Calculated properties

Compound; System; Method; Remark; Ground-state partial charge on Cu from Bader analysis [e]; Atoms-in-molecules (AIM) charge on Cu with the core vacancy present and its charge counted [e]
adsorbate-free Cu(111); "surface Cu atom (bonded to 9 Cu, and to In of the adsorbate; level with the adsorbate-free surface's top heavy atom; one of 3 alike) beside intact adsorbed InMe3, surface coverage 1.14 nm⁻²"; r2SCAN on r2SCAN+rVV10 geometries; at best metastable, as a reacted form is lower; -0.02; 0.48